First-principles data

Compound; Symmetry; Case; experiment; Theory; Remark; Static dielectric constant
tetragonal SnC; P4₂/mnm; -0.5% uniaxial strain along [001]; -; DFT-PBEsol; doubtful; 13.1
rhombohedral ordered Mg₀.₈Zn₀.₂Se; R3m; at 1.5 GPa; -; DFT-r2SCAN; -; 7.1
monoclinic Mg₂HfO₄; C2/m; -1.5% biaxial strain in the (100) plane; -; DFT-r2SCAN; -; 12.3
rhombohedral InGaZnO₄; R3m; +1.5% uniaxial strain along [1-100]; -; DFT-r2SCAN; -; 10.7
monoclinic CaO₂; C2/c; -; -; DFT-r2SCAN; -; 9.0
orthorhombic HfSe₂; Pbca; -; HfSe2 (CdI2 type, P-3m1): static permittivity = 38.2 (in the basal plane, 298 K, infrared reflectance); DFT-r2SCAN; doubtful; 24.3
tetragonal NaAgCl₂; P-4m2; -; -; DFT-PBEsol; -; 4.9
SrSnHgO2Cl2; Cm; -; -; DFT-r2SCAN; -; 13.3
KHS; P21/m; +2.4% biaxial strain in the (001) plane, other dimensions held; -; DFT-PBEsol; -; 7.4
SrPdH6; R-3m; -2.25% uniaxial strain along [0001], other dimensions held; -; DFT-PBEsol; -; 13.9
K2Cd2STe2; C2/m; -; -; DFT-r2SCAN; -; 11.4
triclinic Li₂InAlSe₃S; P1; -; -; DFT-PBEsol; -; 8.2
triclinic CsSiSe₃; P-1; -; -; DFT-PBEsol; -; 11.6
Cs4AuCuAs2; C2/m; at 8 GPa; -; DFT-r2SCAN; doubtful; 11.4
rhombohedral MgSc₂O₄; R3m; -; -; DFT-PBEsol; -; 13.9
trigonal SrSnSeO₆; P312; on the lattice of CaSnSeO6; -; DFT-PBEsol; -; 10.1